DFT results

Formula; Symmetry; System; Method; Remark; Highest zone-center phonon [cm⁻¹]
TaCu2; I4/mmm; -; DFT-PBEsol; without LO-TO splitting; 231
chalcopyrite AgAlSe2; I-42d; -; r2SCAN+D3(BJ)-ATM; without LO-TO splitting; 365
RbClF2; R-3m; on the lattice of CsClF2; r2SCAN+D4; without LO-TO splitting; 444
CrMn2Ni; P4/mmm; -; DFT-PBEsol; "doubtful; without LO-TO splitting"; 292
ordered Sr0.5Ca0.5AuGa; P-3m1; -; DFT-PBEsol; without LO-TO splitting; 208
Pt7Pd; Fm-3m; -; DFT-r2SCAN; without LO-TO splitting; 209
MnSi4; Im-3m; -; DFT-HSE06; "doubtful; without LO-TO splitting"; 503
ScGaCO; R-3m; -; DFT-PBEsol; without LO-TO splitting; 645
CoFeB2; Amm2; -; DFT-r2SCAN; without LO-TO splitting; 731
MnCoS2; P-4m2; -; rVV10; without LO-TO splitting; 394
Sr2MgAg; P4mm; -; PET-OMAD-S (machine-learned potential); without LO-TO splitting; 201
Al2C; P63/mmc; -; PBEsol+D3; without LO-TO splitting; 662